First-principles data

Y3Ni4B4C3 (I4/mmm), r2SCAN structure
functional: LAK + Boltzmann transport with a constant mean free path
remark: not checked against measurements
transverse orbital magnetoresistance Δρ/ρ at Bλ = 100 T nm (averaged over three axes): 3.2 %
transverse orbital magnetoresistance Δρ/ρ at Bλ = 1000 T nm (averaged over three axes): 73 %
ordinary (orbital) longitudinal magnetoresistance averaged over three axes at a field–mean-free-path product of 100 T nm: 1.3 %
ordinary (orbital) longitudinal magnetoresistance averaged over three axes at a field–mean-free-path product of 1000 T nm: 16 %